Within PET-OMat-S (machine-learned potential), CrV3P4 [Pm] is found to have a formation energy from the elements of -0.75 eV atom⁻¹.
InAl3As2Sb2 [No. 156] was studied in WC (remark: doubtful: it includes the strain energy of another functional's geometry), where its formation energy from the elements equals -0.20 eV atom⁻¹.
Sr3Zn4Si2 [C2/m] was studied in optB88-vdW (remark: doubtful: it includes the strain energy of another functional's geometry), where its formation energy from the elements equals -0.43 eV atom⁻¹.
HfTi3Mo2Ge4 [Amm2] was studied in r2SCAN meta-GGA, where its formation energy from the elements equals -0.61 eV atom⁻¹.
Within DFT (PBEsol), In4BiTe3 [I4/mmm] is found to have a formation energy from the elements of -0.22 eV atom⁻¹.
Within r2SCAN meta-GGA, SrPdS [No. 109] is found to have a formation energy from the elements of -1.38 eV atom⁻¹.
LaAu4In3 [No. 123] was studied in TM, where its formation energy from the elements equals -0.28 eV atom⁻¹.
Cu2Au3Sb [No. 65] was studied in DFT-LDA, where its formation energy from the elements equals 0.10 eV atom⁻¹.